First-principles data

With r2SCAN+rVV10, we obtain for a wurtzite-phase Al0.67Sc0.33N(0001) layer between two platinum (111) contacts held at the same potential (10 cation layers thick, ordered alloy with minority cations in zigzag chains, fcc Pt strained to match the film, abrupt interfaces, single domain) (remark: this method missed its lab check; includes any change in the interface's bonding) a change in electron barrier height on polarisation reversal (pointing away from the electrode minus towards it) of -0.32 eV, a change in electron barrier height on polarisation reversal (away from the electrode minus towards it, rescaled to a thick film) of -0.31 eV and an effective screening length of -0.013 Å. Calculations on a shorted capacitor of wurtzite Al0.67Sc0.33N (0001) between Al(111) electrodes (8 cation planes thick, ordered alloy with zigzag chains of the rarer cation, fcc Al strained to fit the film, abrupt single-domain model, with 1 N removed and 1 O added for each outermost cation at its top interface, at the bottom electrode) with PBEsol on r2SCAN+rVV10 geometries (remark: the same calculation in r2SCAN+rVV10 missed its lab check; an electrode reconstructed; carriers spilled into the film in r2SCAN+rVV10, so barriers and fields reflect a pinned band edge, not the interface; includes any change in the interface's bonding) yield a change in electron barrier height on polarisation reversal (pointing away from the electrode minus towards it) of -0.35 eV.